Calculated properties

Task: estimate the PBEsol result for Ta2NbN3 (P-62c).
Answer: softest optical mode frequency at q = 0 (negative if unstable) 151.6 1/cm

Task: estimate the PBEsol result for neutral interstitial Ge in Ba5Ge3 (P4/ncc) (supercell of 32 atoms).
Answer: largest atomic shift in the host crystal 1.103 Å

Task: estimate the r²SCAN+rVV10 result for a freestanding sheet of 2H-TaS2 (layer number N = 1).
Answer: DOS near EF (about ±0.2 eV) 0.755 states/eV per atom

Task: estimate the LDA result for TaGe2 (P6222).
Answer: DOS near EF (about ±0.4 eV) 0.341 states/eV per atom

Task: estimate the PET-MAD-S 1.6 (machine-learned potential) result for Y3CdGaS7 (P63).
Answer: formation energy -1.80 eV/atom

Task: estimate the r2SCAN result for the (001) surface of stishovite (SiO2) (P42/mnm) (4.0 Å film) (remark: doubtful: it includes the strain energy of another functional's geometry).
Answer: surface formation energy 3.27 J m⁻²
In experiments on SiO2 (phase not stated), the mean surface energy is 0.287 J/m² (surface free energy in vacuo).

Q: What does PBEsol give for LaNiZn (P-62m)?
A: The mean atomic volume is 18.9 Å³/atom.

Task: estimate the PBE+D3(BJ) result for SnPt4Se10 (C2/m).
Answer: formation energy -0.38 eV/atom